{"compound": "α-cristobalite SiO2(101) with 4.9 single silanols per nm²", "system": "loss peak (mostly the O-H stretch of weakly hydrogen-bonded OH bonded to Si; the higher in wavenumber of 2 such) in the infrared difference spectrum (after less before, reacting groups only, field normal to the surface, 20 cm-1 line width) of the step O-H* + Hf(OEt)4 → O-Hf(OEt)3* + EtOH, 1.6 nm² cell", "method": "r²SCAN+rVV10", "remark": "such values missed their lab check in r2SCAN+rVV10; the product may have lower forms", "harmonic wavenumber [cm-1]": 3773}